Computed values

According to HSE06 on r2SCAN geometries, an O atom (bonded to 1 In, 1 Ga and 1 Zn at 1.81 to 2.07 Å) in a-InGaZnO$_4$ (cooling rate 270 K/ps) (defect-free, quenched sample 6) (remark: such values missed their lab check; a learned potential made the glass) has a ¹⁷O C_Q of 5.40 MHz.